Calculated properties

Within r2SCAN meta-GGA, CsKIn₂Cl₆ (R3, No. 146) (remark: doubtful: the cell and its end members may not have kept one structure) is found to have an energy of mixing from KInCl3 and CsInCl3 in the R3 structure of 5.609 meV/atom.